| crystal | space group | case | functional | net spin moment [μB/atom] |
|---|---|---|---|---|
| ZrCoH3 | Cmcm | (100) surface, 3.5 Å film | PBE | 0.25 |